First-principles data

DFT-r2SCAN gives Zr<sub>8</sub>Cr<sub>7</sub>Si<sub>15</sub> [No. 5] an enthalpy of formation of -0.57 eV atom⁻¹.

r²SCAN+rVV10 predicts that Ni<sub>2</sub>GaAlS<sub>5</sub> [No. 160] has an enthalpy of formation of -0.79 eV atom⁻¹.